compound & symmetry & method & volume [Å3/atom] \\
\hline
Ca$_{2}$Au$_{2}$AsP & Cm & TM & 21.4 \\